Calculated properties

trigonal ordered GaP0.5Sb0.5 in P3m1, no. 156 by optB88-vdW => density of electronic states g(E) within roughly 0.2 eV on either side of the Fermi level 0.042 states/eV per atom
tetragonal InAsS4 in I-4, no. 82 by DFT-LDA => CBM effective mass 0.77 m₀
SrCa3Te3S in Amm2 by r²SCAN => average electronic part of the relative permittivity 5.518, polarization-averaged long-wavelength refractive index 2.349
tetragonal NiGa2S4 in I-4, no. 82 by DFT-LDA => cell volume per atom 18.7 A^3/atom
AgZnAlSe3 in Cm by MACE-MPA-0 (machine-learned potential) => ΔEf -0.64 eV per atom
monoclinic ordered AlSCl0.5Br0.5 in Cm, no. 8 by r2SCAN+D3(BJ) (remark: doubtful) => CBM effective mass 0.52 m₀
tetragonal LiIn2PS2 in I-4m2, no. 119 by GGA-PBEsol => cell volume per atom 23.3 A^3/atom
monoclinic ordered In0.8Al0.2Sb0.6P0.4 in Cm, no. 8 by GGA-PBEsol => polycrystalline longitudinal elastic wave velocity vl 4.111 km/s, vt (polycrystal) 2.245 km/s, θD^el 241.4 K
tetragonal ordered W0.5Mo0.5Ge0.75Si1.25 in P4mm, no. 99 by HSEsol => density of electronic states g(E) within roughly 0.4 eV on either side of the Fermi level 0.077 states/eV per atom
hexagonal ordered Ca2NCl0.5I0.5 in P-6m2, no. 187 by PET-OMat-S (machine-learned potential) => cell volume per atom 21.3 A^3/atom
W2OF8 in C2/m, +1.2% biaxial strain in the (001) plane by rVV10 (remark: without LO-TO splitting) => highest Γ-point phonon frequency 804 cm⁻¹
Na2SnF6 in P-31m by DD-r2SCANH => calculated Eg 12.02 eV